DFT results

* hexagonal Ga2S3 (P61), Sb substituting for S (site 1 of 3), 1 in 18: r²SCAN+D4 (remark: doubtful: it includes the strain energy of another functional's geometry) energy of substitution 2.50 eV
* Ti-V-Co compound TiV27Co4 (I4/mmm, tetragonal): TM N(E) within ~0.4 eV of EF 1.351 states/eV per atom
* Rb2CrH5 (rubidium chromium hydride) (P4/mmm, tetragonal), Co at the Cr position (Co(Cr)), 1 in 4: r2SCAN (remark: not the ground state) net spin magnetisation per cell 9 μB, largest on-site spin moment 2.369 μB
* RbGd2CuS4 (Cmcm): PBEsol calculated largest spacing between adjacent energy levels near the Fermi level 0.771 eV, calculated E_LUMO − E_HOMO 0.771 eV
* Y-Ni-Zn compound YNiZn4 (P-6m2, hexagonal): MACE-MPA-0 (machine-learned potential) bulk modulus B 91 GPa
* α-cristobalite AlPO4 (110) surface, 5.1 Å film: r2SCAN film thickness (nucleus to nucleus) 2.249 Å
* Ni-Ag-Cu-Ir compound NiAg2Cu3Ir (Cm, monoclinic): r2SCAN N(E) within ~0.4 eV of EF 0.873 states/eV per atom, energy relative to the composition-weighted average of NiAg2Cu4 and NiAg2Ir4 in their Cm forms 55.32 meV/atom
* scheelite-type LiScF4 (001) surface, 7.5 Å film: LDA electron affinity χ 3.35 eV
* Sc6MnAs2 (scandium manganese arsenide) (P-62m, hexagonal): r2SCAN N(E) within ~0.2 eV of EF 0.653 states/eV per atom
* SrAg2Si2 (I4/mmm), Cu substituting for Ag, 25% Cu: PBEsol N(E) within ~0.4 eV of EF 0.321 states/eV per atom
* MnPdP (manganese palladium phosphide) (P4/nmm, tetragonal): LDA magnetization M 0.61 μB per atom
* Hf4CN (010) surface (Cmmm, orthorhombic), 15.1 Å film: LDA (remark: doubtful: it includes the strain energy of another functional's geometry) specific surface energy 2.60 J m⁻²
* RbAuS2 (rubidium gold sulfide) (Cmcm, orthorhombic), (100) slab, 8.5 Å film: PBEsol electron affinity χ 3.99 eV
* KTaO3 (potassium tantalum oxide) (Amm2, orthorhombic): PBEsol Hill-averaged shear modulus GH 128.6 GPa, Hill Young's modulus EH 318.7 GPa, Poisson's ratio (Hill) 0.239, polycrystalline P-wave velocity 7.318 km/s, transverse elastic wave velocity in the polycrystal 4.284 km/s, Debye temperature (elastic) 606.1 K; vs lab value: KTaO3 (Pm-3m): shear modulus 124 GPa, Young's modulus 316 GPa, Poisson's ratio 0.27; KTaO3 (cubic perovskite, Pm-3m): Debye temperature 594 K (from elastic constants)
* Ca5Bi3O12 (calcium bismuth oxide) (P-62m, hexagonal), neutral O-site vacancy (V(O)) (5-fold site), 40-atom cell, from the pure elements: PBEsol defect formation energy 1.92 eV
* Pt-Cu-Al compound PtCuAl2 (Fm-3m, cubic), neutral Pt-site vacancy (V(Pt)), 32-atom cell: r2SCAN N(E) within ~0.4 eV of EF 0.221 states/eV per atom